{"formula": "Ca2PbSnSe4", "sg": "No. 65", "xc": "r2SCAN+rVV10", "magnetic moment per atom [μ_B/atom]": 0.0}